Compound, Space group, Theory, Remark, Largest spin moment on one atom [μB]
Cu5CrF8, R-3m, PBE+U, -, 2.980
K3MoCl6, Fm-3m, PBE, -, 2.476
LiMnTiO4, C2/c, r2SCAN, -, 3.690
K2CuCl4, P4/mmm, r2SCAN, not the ground state, 0.556